## single SnTe sheet adopting the SnS crystal structure, at -2% strain along the armchair axis with the other axis held, uniform polarization reversal at fixed lattice
r2SCAN+rVV10 results
remark: not checked against measurements
activation barrier for polarization switching: 0.90 meV per 4-atom cell

## single GeS sheet adopting the SnS crystal structure, at +2% strain along the armchair axis with the other axis held, uniform polarization reversal at fixed lattice
DFT-LDA results
remark: not checked against measurements
activation barrier for polarization switching: 114.26 meV per 4-atom cell